{"formula": "diamond cubic Si", "case": "Ru interstitial, lowest formation energy configuration for each q", "xc": "hybrid DFT (HSE06)", "remark": "the spin is unsure", "relaxation volume at charge +1, Fermi level at the top of the valence band [Å3]": 2.5, "relaxation volume of the defect with charge +1, electron chemical potential at the CBM [Å3]": -0.3, "lowest (most negative or least positive) strain derivative of the formation energy among defect orientations, (001) biaxial tension, charge state +1, Fermi level at the valence band maximum [meV/%]": -40, "largest (most positive) strain derivative of the formation energy among defect orientations, (001) biaxial tension, charge state +1, Fermi level at the valence band maximum [meV/%]": 21, "dE_f/dε for uniaxial stress ∥ [110] (ε > 0 in tension, q = +1, EF = E_VBM, min. over orientations) [meV/%]": -19, "max. dE_f/dε over orientations (uniaxial stress ∥ [110], tensile ε > 0, q = +1, EF = E_VBM) [meV/%]": 10}
{"formula": "Ca-doped polar orthorhombic Hf0.5Zr0.5O2 (Pca2₁) with Ca on 3.12% of cation sites and charge-compensating vacancies on 1.56% of O sites", "case": "Zr16Hf15CaO63 SQS (one configuration), (111) film strained biaxially by -1%, collective polarization reversal, anions crossing the cation planes, Pbcm-mediated", "xc": "HSE06 on r²SCAN+rVV10 geometries", "calculated bandgap (at the transition state) [eV]": 4.78}
{"formula": "α-Al2O3", "sg": "R-3c", "case": "Co on Al's site, neutral, averaged over directions", "xc": "PBEsol (partly with r²SCAN force constants) + T-matrix and Boltzmann transport", "remark": "the same calculation in r2SCAN missed its lab check", "defect concentration for a 10% reduction in lattice thermal conductivity at 300 K [per cm³]": 1.5e+20}
{"formula": "O-deficient site (V_O) with added S close to the a-HfO2/a-In2O3 interface", "case": "at a depth of 0.6 Å in amorphous In2O3 from interface 1", "xc": "HISS", "remark": "one site in one model; a metastable level in HSE06; includes a wider rearrangement of the stack; the same calculation in HSE06 missed its lab check", "Et − Ev (+3/+2), a-In2O3 [eV]": 1.00, "Et − Ev (+1/0), a-In2O3 [eV]": 1.47}